DFT results

cubic Y2O3 [Ia-3], Pb on Y's site, on the 8a site with 6 O neighbours at a mean 2.28 Å; r2SCAN; Q_Bader(Pb), q = +1: 2.10 e; Q_Bader(Pb), q = -1: 1.31 e; Q_Bader(Pb), q = -2: 0.80 e; Q_Bader(Pb), q = -3: 0.25 e
aluminum nitride (AlN), Pb substitutional on Al; r2SCAN; Q_Bader(Pb), q = +1: 1.62 e; Q_Bader(Pb), q = 0: 1.22 e; Q_Bader(Pb), q = -1: 0.94 e